{"compound": "adsorbed Ta(NH)I3 on ε-TaN(10-11) (N termination)", "method": "rev-vdW-DF2", "remark": "a pose with a barely broken bond is lower; some starts fell apart, so it may be short-lived", "shortest Ta–N bond length between adsorbate and surface [Å]": 2.00, "shortest Ta_ads–Ta_surf distance [Å]": 2.77, "shortest I–Ta bond length between adsorbate and surface [Å]": 2.83, "shortest N–Ta bond length between adsorbate and surface [Å]": 2.07, "d_max(Ta-I) within the adsorbate [Å]": 3.41, "length of the Ta–N bond in the adsorbed state [Å]": 1.93}